Computed values

Within HSE06 hybrid DFT, interstitial Ir in β-Si3N4 [P63/m] (charge -2, spin 1/2, about C3h symmetry, nucleus: Ir with 3 Si at 2.45 Å and 3 N at 2.57 Å, part of the defect and with the most spin) (remark: transition-metal guests' couplings missed their lab check; this charge is never the stable one; much of the isotropic part may be the PAW potential's error; the PAW potential made test molecules' isotropic parts too large; the orbital term is left out, and may be large; the isotropic part lacks core polarization; in a test radical the isotropic part was over 25% off the all-electron value) is found to have a smallest-magnitude principal value of the ¹⁹³Ir hyperfine tensor of 2078 MHz, an intermediate-magnitude principal value of the ¹⁹³Ir hyperfine tensor of 2086 MHz and a principal ¹⁹³Ir hyperfine coupling constant (largest in magnitude) of 2086 MHz.